compound  symmetry  method  spin splitting of the valence band [meV]  VB spin-splitting coefficient α [eV Å]  conduction-band spin splitting [meV]  SOC-induced spin-splitting parameter α (conduction band) [eV Å]
AgZnInF6  P-31c  r²SCAN with spin–orbit coupling  0.00  0.00  0.00  0.00
PbCd2F6  C2/m  r²SCAN with spin–orbit coupling  0.00  0.00  0.00  0.00
sodium silver cerium chloride (NaAgCeCl6)  No. 163  r²SCAN with spin–orbit coupling  0.00  0.00  0.00  0.00
MgPtAu2O4  P2/m  r²SCAN with spin–orbit coupling  0.00  0.00  0.00  0.00